Calculated properties

Calculations on an isolated neutral O–Ru atom pair (lowest electronic state found, classical scattering by the repulsive part of the potential, by centre-of-mass energy) with scalar-relativistic r²SCAN (remark: not checked against measurements) yield a diffusion cross section at 100 eV of 2.45 Å², a diffusion cross section at 300 eV of 1.54 Å², a diffusion cross section at 1000 eV of 0.808 Å² and a diffusion cross section at 3000 eV of 0.368 Å².

Calculations on an isolated 3.05 nm thick (110) slab of NiSi2 (space group No. 225) (16 atomic layers, 300 K, current along [001]) with RPBE on rescaled r²SCAN geometries (remark: not checked against measurements) yield a Sharvin conductance per width G_Sh/W at a Fermi-level offset of -0.2 eV of 17.6 G₀/nm, a Sharvin conductance per width G_Sh/W at a Fermi-level offset of -0.1 eV of 19.2 G₀/nm, a Sharvin conductance per width G_Sh/W at a Fermi-level offset of +0.1 eV of 21.2 G₀/nm and a Sharvin conductance per width G_Sh/W at a Fermi-level offset of +0.2 eV of 23.2 G₀/nm.

With HISS, we obtain for the point defect Ti_i in 4H-SiC (space group No. 186) (net spin 0 μB at charge +4 and 1 μB at charge +3) (remark: an unsure charge correction; such values missed their lab check) a vertical luminescence energy for conduction-band electron capture, initial defect charge +4 of 2.94 eV and a Franck-Condon photoionization energy for hole release from charge +4 of 0.74 eV.

With r²SCAN+rVV10, we obtain for a surface Ti atom (bonded to 8 Si, and to Cl of the adsorbate; level with the adsorbate-free surface's top heavy atom; one of 3 alike) beside reacted SiCl4 (split into Cl3Si (on Si and Ti) and Cl (on Ti)) on TiSi2(001) (Strukturbericht C54, clean surface) (coverage 0.64 per nm²) (remark: the thin slab distorts; the surface is metastable, as it has a lower form; other products may be lower) a shortest Ti–Si bond length of 2.57 angstrom, a longest Ti–Si bond of 2.92 angstrom and a substrate–adsorbate bond distance d(Ti–Cl) of 2.71 angstrom.

Calculations on a B-on-Zn substitution in ZnSe (zinc selenide) (charge state +1, free-carrier scattering neglected, defect concentration 1 × 10²⁰ cm⁻³) with r²SCAN + T-matrix and Boltzmann transport (remark: this method missed its lab check on dopants that give free carriers; the defect's scattering is probably a little low) yield a κ_L at 200 K of 21.1 W/m·K, a κ_L at 400 K of 10.7 W/m·K and a κ_L at 600 K of 6.99 W/m·K.

Calculations on CF adsorbed on H-terminated Si(100)-(2×1) with one H per dimer atom (coverage 0.85 per nm², reacted: its C on 2 Si, inserted into a surface bond, and in the surface 1 Si-Si bond opened) with r²SCAN+rVV10 (remark: not checked against measurements) yield a ΔE_ads, reactive, from the gas phase (exothermic < 0) of -3.48 eV.

Calculations on the Σ11 (441)/(-2-25)[1-10] asymmetric tilt grain boundary in fcc Rh with r²SCAN (remark: this method missed its lab check; a lower structure may exist; may depend on the cell's size) yield a specific grain boundary energy of 1.183 J/m^2 and an area-normalised excess volume of 0.22 angstrom.

With scalar-relativistic r²SCAN, we obtain for an isolated pair of neutral K and Lu atoms (lowest electronic state found) an E(HOMO) at a distance of 0.7 Å of -3.94 eV, an E(HOMO) at a distance of 0.8 Å of -4.03 eV, an E(HOMO) at a distance of 0.9 Å of -4.13 eV, an E(HOMO) at a distance of 1 Å of -3.98 eV, an E(HOMO) at a distance of 1.1 Å of -4.02 eV and an E(HOMO) at a distance of 1.2 Å of -3.17 eV.